Simulation summary

4H-SiC (P63mc) with a substitutional Tl concentration of 3.0×10²¹/cm³ (6.25% of C lattice sites), uncharged dopants in a regular array, each on a hexagonal site next to 4 silicon atoms, r2SCAN lattice as before doping, 3m symmetry at the dopant, SOC ignored by LAK on r2SCAN geometries (remark: not checked against measurements; the structure may be peculiar to so small a cell; another form is close in energy, and other methods may prefer it) → centroid of the Tl p resonance in the conduction band relative to E_VBM 3.42 eV, bottom of the Tl p level in the conduction band (above the valence band edge) 2.91 eV, Tl p level top in the CB, measured from the VBM 3.86 eV, Tl p level filling (conduction band) 0.0 %, share on Tl of the Tl p level in the conduction band 34 %